## Ge2 Hf2 Ru1 [No. 127], neutral ruthenium vacancy, 30-atom cell, from the pure elements
mBEEF results
remark: doubtful: it includes the strain energy of another functional's geometry
formation enthalpy: 2.53 eV

## Au1 Ca2 Sr2 [No. 12], neutral gold vacancy, 30-atom cell, from the pure elements
DFT (r2SCAN) results
formation enthalpy: 1.98 eV

## Ag3 Mg4 [No. 148], neutral silver vacancy, 28-atom cell, Ag-rich
PET-OMat-S (machine-learned potential) results
formation enthalpy: 0.85 eV

## Bi3 S3 Sb1 Te3 [No. 8], neutral interstitial copper, 30-atom cell, from the pure elements
HSE06+D3(BJ) results
remark: doubtful: it includes the strain energy of another functional's geometry
formation enthalpy: 0.81 eV

## Au2 Np1 Si2 [No. 139], neutral silicon vacancy, 25-atom cell, from the pure elements
PBEsol+D3(BJ)-ATM results
remark: doubtful: it includes the strain energy of another functional's geometry
formation enthalpy: 1.31 eV

## Cu1 Ge1 Ti1 [No. 186], neutral copper antisite on the germanium site, 36-atom cell, from the pure elements
SOGGA results
remark: doubtful: it includes the strain energy of another functional's geometry
formation enthalpy: 1.26 eV

## Al1 Hf1 Pd14 [No. 123], neutral interstitial carbon, 32-atom cell, from the pure elements
DFT (r2SCAN) results
formation enthalpy: 0.69 eV

## BaCaAu2Sb2 [P-3m1], neutral Au vacancy, 24-atom cell, from the pure elements
DFT-LDA results
remark: doubtful: it includes the strain energy of another functional's geometry
formation enthalpy: 0.96 eV